Simulation summary

Task: estimate the HSE06+D3 result for Bi2Sn2Te5 (No. 164).
Answer: E_f -0.28 eV per atom

Q: What does r²SCAN give for Y10Pb4C3 (No. 139)?
A: The E_f is -0.74 eV per atom.